| crystal | symmetry | case | experiment | functional | result |
|---|---|---|---|---|---|
| tetragonal Ca2MgHg4Ga3 | No. 115 | - | - | r2SCAN meta-GGA | ρ_calc 8.098 g cm⁻³; mean nearest-neighbor separation 2.800 Å; lattice constant a 4.423 Å; length of lattice vector c 11.70 Å; mean first-shell distance at the Hg site 2.732 Å |
| MnCu5P | P4/mmm | - | - | DFT (PBEsol) | ρ_calc 7.574 g cm⁻³; mean nearest-neighbor separation 2.394 Å; lattice constant a 3.765 Å; length of lattice vector c 6.243 Å; mean first-shell distance at the Cu site 2.493 Å |
| tetragonal MnBeZn2S4 | No. 121 | - | - | r2SCAN meta-GGA | ρ_calc 3.592 g cm⁻³; mean nearest-neighbor separation 2.215 Å; lattice constant a 5.351 Å; length of lattice vector c 10.43 Å; mean distance d_avg of the 4 nearest atoms from the Mn site 2.412 Å |
| MAX-phase Cr2AlC | - | - | density = 5.24 g/cm³ (theoretical (X-ray) density), a = 2.86, c = 12.8 Å | r2SCAN meta-GGA | ρ_calc 5.450 g cm⁻³; mean nearest-neighbor separation 2.124 Å; lattice constant a 2.822 Å; length of lattice vector c 12.63 Å; mean distance d_avg of the 3 nearest atoms from the Cr site 1.949 Å |
| ZnPtAg3 | Cm | - | - | r2SCAN meta-GGA | ρ_calc 12.00 g cm⁻³; mean nearest-neighbor separation 2.701 Å; lattice constant a 8.729 Å; b-axis length 12.42 Å; length of lattice vector c 6.245 Å; ∠(a, c) of the conventional cell 134.3 deg |
| monoclinic Mg2Sn2PAs3 | No. 9 | - | - | r2SCAN meta-GGA | ρ_calc 4.168 g cm⁻³; mean nearest-neighbor separation 2.560 Å; lattice constant a 11.89 Å; b-axis length 8.520 Å; length of lattice vector c 8.523 Å; ∠(a, c) of the conventional cell 90.17 deg |
| cubic V3Si | - | -0.5% uniaxial strain along [110] | unstrained V3Si (A15, Pm-3n): density = 5.67 g/cm³ (fast-neutron irradiated, hydrostatic weighing) | r2SCAN meta-GGA | ρ_calc 5.857 g cm⁻³; mean nearest-neighbor separation 2.395 Å; shortest bond length from Si to its first coordination sphere 2.613 Å; maximum first-shell bond length around silicon 2.623 Å; mean strain normal to the load axis 0.219 % |
| cubic UCr2 | No. 227 | - | - | DFT (PBEsol) | ρ_calc 13.24 g cm⁻³; mean nearest-neighbor separation 2.618 Å; lattice constant a 7.001 Å; mean distance d_avg of the 6 nearest atoms from the Cr site 2.475 Å |
| tetragonal CuSiP2 | No. 122 | - | - | r2SCAN meta-GGA | ρ_calc 3.597 g cm⁻³; mean nearest-neighbor separation 2.256 Å; lattice constant a 5.259 Å; length of lattice vector c 10.26 Å; mean distance d_avg of the 4 nearest atoms from the Cu site 2.254 Å |
| tetragonal MnCoSi | No. 107 | - | - | DFT (PBEsol) | ρ_calc 7.383 g cm⁻³; mean nearest-neighbor separation 2.350 Å; lattice constant a 2.633 Å; length of lattice vector c 9.211 Å; mean distance d_avg of the 14 nearest atoms from the Si site 2.554 Å |
| PtGa | Pm-3m | - | - | r2SCAN meta-GGA | ρ_calc 14.78 g cm⁻³; mean nearest-neighbor separation 2.684 Å; lattice constant a 3.099 Å; mean distance d_avg of the 8 nearest atoms from the Ga site 2.684 Å |
| trigonal MgS | No. 156 | - | MgS (Fm-3m): density = 2.66 g/cm³ (calculated from X-ray cell) | HSE06 hybrid DFT | ρ_calc 2.069 g cm⁻³; mean nearest-neighbor separation 2.448 Å; lattice constant a 4.003 Å; length of lattice vector c 32.59 Å; mean distance d_avg of the 4 nearest atoms from the Mg site 2.449 Å |
| cubic Ti3Sn | No. 221 | -2.4% biaxial strain in the (110) plane | unstrained Ti3Sn (P63/mmc): density = 6 g/cm³ | r2SCAN meta-GGA | ρ_calc 6.273 g cm⁻³; mean nearest-neighbor separation 2.867 Å; shortest bond length from Sn to its first coordination sphere 2.867 Å; maximum first-shell bond length around tin 2.987 Å; εzz (z normal to the (110) plane) 1.670 % |
| tetragonal La2Rh4CoAs3 | No. 115 | - | - | DFT (PBEsol) | ρ_calc 9.155 g cm⁻³; mean nearest-neighbor separation 2.597 Å; lattice constant a 4.190 Å; length of lattice vector c 10.05 Å; mean distance d_avg of the 4 nearest atoms from the Co site 2.426 Å |
| Fe4CoMn3B4 | Amm2 | - | - | r2SCAN meta-GGA | ρ_calc 7.227 g cm⁻³; mean nearest-neighbor separation 2.114 Å; lattice constant a 7.264 Å; b-axis length 4.270 Å; length of lattice vector c 7.265 Å; mean distance d_avg of the 15 nearest atoms from the Mn site 2.528 Å |
| Hg2SeTe | I-42m | - | - | r2SCAN meta-GGA | ρ_calc 7.764 g cm⁻³; mean nearest-neighbor separation 2.720 Å; lattice constant a 6.397 Å; length of lattice vector c 25.41 Å |
| Rb2CdPb | Cmcm | - | - | DFT (PBEsol) | ρ_calc 4.921 g cm⁻³; mean nearest-neighbor separation 3.356 Å; lattice constant a 11.39 Å; b-axis length 8.712 Å; length of lattice vector c 6.673 Å; mean distance d_avg of the 15 nearest atoms from the Rb site 4.155 Å |
| rhombohedral Ir3Ni | No. 166 | - | - | DFT (PBEsol) | ρ_calc 19.83 g cm⁻³; mean nearest-neighbor separation 2.596 Å; lattice constant a 2.683 Å; length of lattice vector c 25.60 Å; mean distance d_avg of the 12 nearest atoms from the Ir site 2.672 Å |
| rhombohedral TlUF6 | No. 148 | - | - | DFT (PBEsol) | ρ_calc 6.689 g cm⁻³; mean nearest-neighbor separation 2.181 Å; lattice constant a 7.746 Å; length of lattice vector c 7.976 Å; mean distance d_avg of the 12 nearest atoms from the Tl site 3.064 Å |
| orthorhombic Al2O3 | No. 62 | - | Al2O3 (phase not stated): density = 3.96 g/cm³ | HSE06 hybrid DFT | ρ_calc 3.021 g cm⁻³; mean nearest-neighbor separation 1.781 Å; lattice constant a 5.361 Å; b-axis length 2.797 Å; length of lattice vector c 14.95 Å; mean first-shell distance at the Al site 2.070 Å |
| monoclinic Mo2WTe6 | No. 12 | - | - | rev-vdW-DF2 | ρ_calc 8.028 g cm⁻³; mean nearest-neighbor separation 2.712 Å; lattice constant a 17.50 Å; b-axis length 3.515 Å; length of lattice vector c 8.161 Å; ∠(a, c) of the conventional cell 109.9 deg |
| trigonal Sn3S2Se4 | No. 156 | - | - | r2SCAN+D3(BJ) | ρ_calc 5.399 g cm⁻³; mean nearest-neighbor separation 2.656 Å; lattice constant a 3.771 Å; length of lattice vector c 18.39 Å |
| hexagonal RbKNaAs | No. 186 | - | - | DFT (PBEsol) | ρ_calc 2.755 g cm⁻³; mean nearest-neighbor separation 3.309 Å; lattice constant a 5.348 Å; length of lattice vector c 10.82 Å; mean distance d_avg of the 3 nearest atoms from the As site 3.088 Å |
| Mg4Zr4NiPd7 | Cm | - | - | r2SCAN meta-GGA | ρ_calc 7.474 g cm⁻³; mean nearest-neighbor separation 2.672 Å; lattice constant a 18.58 Å; b-axis length 4.373 Å; length of lattice vector c 7.573 Å; ∠(a, c) of the conventional cell 113.9 deg |